Simulation summary

* zinc-doped TiO2 anatase with interstitial hydrogen (1 Zn in place of Ti and 2 H_int in 16 formula units), most stable of the configurations tested, unstressed, P1 space group, axes in the ideal anatase setting with a ≤ b: PBEsol on r2SCAN+rVV10 geometries (remark: not checked against measurements) average BEC of Ti along a 6.37 e, ⟨Z*_bb⟩ of Ti 6.38 e, average c-axis Born charge of titanium 5.45 e, average BEC of Zn along a 2.52 e, ⟨Z*_bb⟩ of Zn 2.54 e, average c-axis Born charge of zinc 2.84 e